DFT results

Ca + Hg system (two neutral atoms in free space), lowest state identified, atoms colliding head-on, vs. initial relative kinetic energy
functional: scalar-relativistic r2SCAN
remark: not checked against measurements
distance of closest approach (at 1 eV): 2.478 Å
distance of closest approach (at 3 eV): 2.135 Å
distance of closest approach (at 10 eV): 1.766 Å
distance of closest approach (at 30 eV): 1.443 Å
distance of closest approach (at 100 eV): 1.128 Å
distance of closest approach (at 300 eV): 0.874 Å

an isolated pair of neutral Cl and Ga atoms, lowest electronic state found, head-on collision, by centre-of-mass energy
functional: scalar-relativistic MP2
remark: not checked against measurements
distance of closest approach (at 1000 eV): 0.505 Å
distance of closest approach (at 3000 eV): 0.3345 Å

an isolated pair of neutral O and Ne atoms, lowest electronic state found, head-on collision, by centre-of-mass energy
functional: scalar-relativistic LDA
remark: not checked against measurements
distance of closest approach (at 1000 eV): 0.2795 Å
distance of closest approach (at 3000 eV): 0.1552 Å

F + Mg system (two neutral atoms in free space), lowest state identified, atoms colliding head-on, vs. initial relative kinetic energy
functional: scalar-relativistic ωB97M-V
remark: not checked against measurements
distance of closest approach (at 1000 eV): 0.3152 Å
distance of closest approach (at 3000 eV): 0.1839 Å

Mo + Os system (two neutral atoms in free space), lowest state identified, atoms colliding head-on, vs. initial relative kinetic energy
functional: scalar-relativistic MP2
remark: not checked against measurements; lacks spin-orbit coupling, which matters here; less sure, as one determinant describes the pair poorly
distance of closest approach (at 100 eV): 1.152 Å

P + Ba system (two neutral atoms in free space), lowest state identified, atoms colliding head-on, vs. initial relative kinetic energy
functional: scalar-relativistic CCSD(T)
remark: not checked against measurements
distance of closest approach (at 1 eV): 2.055 Å
distance of closest approach (at 3 eV): 1.926 Å
distance of closest approach (at 30 eV): 1.440 Å
distance of closest approach (at 100 eV): 1.136 Å
distance of closest approach (at 300 eV): 0.836 Å

O + Mg system (two neutral atoms in free space), lowest state identified, atoms colliding head-on, vs. initial relative kinetic energy
functional: scalar-relativistic Hartree-Fock
remark: not checked against measurements
distance of closest approach (at 1 eV): 1.442 Å
distance of closest approach (at 3 eV): 1.349 Å
distance of closest approach (at 10 eV): 1.180 Å
distance of closest approach (at 30 eV): 0.975 Å
distance of closest approach (at 100 eV): 0.678 Å
distance of closest approach (at 300 eV): 0.4777 Å

Be + Br system (two neutral atoms in free space), lowest state identified, atoms colliding head-on, vs. initial relative kinetic energy
functional: scalar-relativistic MP2
remark: not checked against measurements
distance of closest approach (at 1000 eV): 0.3261 Å
distance of closest approach (at 3000 eV): 0.1928 Å

Ni + Au system (two neutral atoms in free space), lowest state identified, atoms colliding head-on, vs. initial relative kinetic energy
functional: scalar-relativistic Hartree-Fock
remark: not checked against measurements
distance of closest approach (at 1000 eV): 0.658 Å
distance of closest approach (at 3000 eV): 0.483 Å

an isolated pair of neutral Si and As atoms, lowest electronic state found, head-on collision, by centre-of-mass energy
functional: scalar-relativistic CCSD(T)
remark: not checked against measurements
distance of closest approach (at 1000 eV): 0.4871 Å
distance of closest approach (at 3000 eV): 0.3217 Å

an isolated pair of neutral Zr and Tc atoms, lowest electronic state found, head-on collision, by centre-of-mass energy
functional: scalar-relativistic LDA
remark: not checked against measurements
distance of closest approach (at 1 eV): 1.545 Å
distance of closest approach (at 3 eV): 1.516 Å
distance of closest approach (at 10 eV): 1.436 Å
distance of closest approach (at 30 eV): 1.305 Å
distance of closest approach (at 100 eV): 1.103 Å
distance of closest approach (at 300 eV): 0.899 Å

B + Kr system (two neutral atoms in free space), lowest state identified, atoms colliding head-on, vs. initial relative kinetic energy
functional: scalar-relativistic PBE0
remark: not checked against measurements
distance of closest approach (at 1 eV): 2.008 Å
distance of closest approach (at 3 eV): 1.677 Å
distance of closest approach (at 10 eV): 1.354 Å
distance of closest approach (at 30 eV): 1.092 Å
distance of closest approach (at 100 eV): 0.810 Å
distance of closest approach (at 300 eV): 0.564 Å

Rb + Tl system (two neutral atoms in free space), lowest state identified, atoms colliding head-on, vs. initial relative kinetic energy
functional: scalar-relativistic MP2
remark: not checked against measurements; lacks spin-orbit coupling, which matters here
distance of closest approach (at 1 eV): 2.537 Å
distance of closest approach (at 3 eV): 2.253 Å
distance of closest approach (at 10 eV): 1.898 Å
distance of closest approach (at 30 eV): 1.570 Å
distance of closest approach (at 100 eV): 1.240 Å

Al + K system (two neutral atoms in free space), lowest state identified, atoms colliding head-on, vs. initial relative kinetic energy
functional: scalar-relativistic PBE0
remark: not checked against measurements
distance of closest approach (at 1 eV): 2.250 Å
distance of closest approach (at 3 eV): 1.948 Å
distance of closest approach (at 10 eV): 1.563 Å
distance of closest approach (at 30 eV): 1.254 Å
distance of closest approach (at 100 eV): 0.936 Å
distance of closest approach (at 300 eV): 0.642 Å

Si + Ga system (two neutral atoms in free space), lowest state identified, atoms colliding head-on, vs. initial relative kinetic energy
functional: scalar-relativistic ωB97M-V
remark: not checked against measurements
distance of closest approach (at 1000 eV): 0.4728 Å
distance of closest approach (at 3000 eV): 0.3151 Å

Sn + Ta system (two neutral atoms in free space), lowest state identified, atoms colliding head-on, vs. initial relative kinetic energy
functional: scalar-relativistic Hartree-Fock
remark: not checked against measurements; lacks spin-orbit coupling, which matters here
distance of closest approach (at 1 eV): 2.249 Å
distance of closest approach (at 3 eV): 2.107 Å
distance of closest approach (at 10 eV): 1.838 Å
distance of closest approach (at 30 eV): 1.560 Å
distance of closest approach (at 100 eV): 1.251 Å

an isolated pair of neutral Ca and Sn atoms, lowest electronic state found, head-on collision, by centre-of-mass energy
functional: scalar-relativistic r2SCAN
remark: not checked against measurements
distance of closest approach (at 1000 eV): 0.603 Å
distance of closest approach (at 3000 eV): 0.4104 Å

W + Hg system (two neutral atoms in free space), lowest state identified, atoms colliding head-on, vs. initial relative kinetic energy
functional: scalar-relativistic Hartree-Fock
remark: not checked against measurements
distance of closest approach (at 300 eV): 1.021 Å
distance of closest approach (at 1000 eV): 0.779 Å
distance of closest approach (at 3000 eV): 0.588 Å

Co + Pd system (two neutral atoms in free space), lowest state identified, atoms colliding head-on, vs. initial relative kinetic energy
functional: scalar-relativistic ωB97M-V
remark: not checked against measurements
distance of closest approach (at 1000 eV): 0.605 Å
distance of closest approach (at 3000 eV): 0.431 Å

an isolated pair of neutral Se and Mo atoms, lowest electronic state found, head-on collision, by centre-of-mass energy
functional: scalar-relativistic MP2
remark: not checked against measurements
distance of closest approach (at 3000 eV): 0.4517 Å

an isolated pair of neutral K and Ca atoms, lowest electronic state found, head-on collision, by centre-of-mass energy
functional: scalar-relativistic Hartree-Fock
remark: not checked against measurements
distance of closest approach (at 1000 eV): 0.4751 Å
distance of closest approach (at 3000 eV): 0.3084 Å

Re + Pb system (two neutral atoms in free space), lowest state identified, atoms colliding head-on, vs. initial relative kinetic energy
functional: scalar-relativistic ωB97M-V
remark: not checked against measurements; lacks spin-orbit coupling, which matters here
distance of closest approach (at 1 eV): 2.136 Å
distance of closest approach (at 3 eV): 2.027 Å
distance of closest approach (at 10 eV): 1.829 Å
distance of closest approach (at 30 eV): 1.593 Å
distance of closest approach (at 100 eV): 1.297 Å

Tl–Tl pair (neutral atoms, isolated), lowest state identified, atoms colliding head-on, vs. initial relative kinetic energy
functional: scalar-relativistic CCSD(T)
remark: not checked against measurements
distance of closest approach (at 300 eV): 1.076 Å

Ca + Br system (two neutral atoms in free space), lowest state identified, atoms colliding head-on, vs. initial relative kinetic energy
functional: scalar-relativistic Hartree-Fock
remark: not checked against measurements
distance of closest approach (at 1 eV): 1.977 Å
distance of closest approach (at 3 eV): 1.886 Å
distance of closest approach (at 10 eV): 1.689 Å
distance of closest approach (at 30 eV): 1.415 Å
distance of closest approach (at 100 eV): 1.074 Å
distance of closest approach (at 300 eV): 0.798 Å